Calculated properties

CdZn4SeTe4 (100) surface (Imm2), t_film = 4.3 Å by r2SCAN+D3(BJ) → surface energy 0.4 J/m2
1T-SiTe2, Mn_Si, 1/9 substitution by HSE03 → largest spin moment on one atom 3.791 μB
BaRuO4F (C2/m), Os_Ru, 1/4 substitution by PBEsol → net spin moment of the cell 4 μB, largest spin moment on one atom 0.470 μB
Ta2W6NbMo (Amm2) by optB86b-vdW (remark: doubtful: it includes the strain energy of another functional's geometry) → energy of mixing from TaW3Mo and TaW3Nb in the Fmm2 structure -16.28 meV/atom
Fe7Co (I4/mmm), (100) surface, 4.0 Å film by PBEsol+DMFT → largest lasting moment of a d shell in the paramagnet 2.466 μB, largest instantaneous moment of a d shell 2.717 μB
FePd6Hg (P4/mmm) by PBEsol → density of states within about 0.4 eV of the Fermi level 0.880 states/eV per atom, spin polarisation near the Fermi level -17.73 %, largest spin moment on one atom 3.220 μB
Mg6Ag2Ga (P-3m1), neutral Ag_Mg (next to 4 Ag, 3 Ga and 7 Mg), vs. pure elements, 36 atoms/cell by LDA (remark: doubtful: it includes the strain energy of another functional's geometry) → defect formation energy 0.2 eV
CeSn (P63/mmc), (10-10) surface, 7.5 Å film by PBEsol → density of states within about 0.2 eV of the Fermi level 3.779 states/eV per atom
Y4Zn3Al (R-3m), (10-10) surface, 5.8 Å film by PBEsol → density of states within about 0.2 eV of the Fermi level 0.947 states/eV per atom
YTiF6 (Fm-3m), (001) surface, 12.4 Å film by HSE06 → net moment 0.1 μB/atom
MgGeSn2O6 (R3), Ga substituting for Sn (site 2 of 2), 1 in 8 by PBEsol (remark: doubtful: the cell isn't fully relaxed) → substitution energy -0.3 eV
TiRuRhZn (P4mm), (110) surface, 8.6 Å film by TM → density of states within about 0.2 eV of the Fermi level 0.618 states/eV per atom